[r2SCAN+rVV10] hydroxylated (101) face of α-cristobalite SiO2 with 4.9 OH nm⁻² present as single silanols, band of the O-H stretch of weakly hydrogen-bonded OH bonded to Si (one mode per cell) at the reacting site after the step O-Ru(C5H5)(CO)2* + H2O → O-Ru(OH)(CO)2* + CpH (earlier: RuCpEt(CO)2 binds at O-H and loses Et as C2H6), 1.6 nm² surface cell (remark: such values missed their lab check in r2SCAN+rVV10; the product may have lower forms): harmonic vibrational frequency = 3712 cm^-1, harmonic band position after H → D exchange = 2702 cm^-1